Task: estimate the r2SCAN+rVV10//rev-vdW-DF2 result for the elementary step CH₂CCH* + * → CHCCH* + H* on Mo(321) (remark: the same calculation in rev-vdW-DF2 missed its lab check).
Answer: activation barrier from the adsorbed reactant 0.57 eV

Task: estimate the r2SCAN+rVV10//rev-vdW-DF2 result for NH₃(ads) → NH₂(ads) + H(ads) on MeCp-covered Ir(111) (1.2 MeCp/nm²) (simulation cell of 1.61 nm² in the surface plane) (remark: the same calculation in rev-vdW-DF2 missed its lab check on clean surfaces' barriers).
Answer: activation barrier from the adsorbed reactant 1.33 eV and reverse activation barrier from the separately adsorbed products 1.02 eV

Q: What does rev-vdW-DF2 give for the elementary step CH₃C(C)C(C)CH₃* + * → CH₃C(C)C(C)CH₂* + H* on Ru(0001) (remark: this method missed its lab check)?
A: The activation barrier from the adsorbed reactant is 0.78 eV.

Task: estimate the RPBE//rev-vdW-DF2 result for the reaction Rh(EtCp)(chd)* → Rh(chd)* + (EtCp)* on Rh(211) (chd: 1,3-cyclohexadiene) (remark: DFT didn't follow the whole path; the saddle is mainly another motion than the bond's breaking).
Answer: activation barrier from the adsorbed reactant 0.08 eV and energy of the transition state relative to the gas-phase reactant -0.37 eV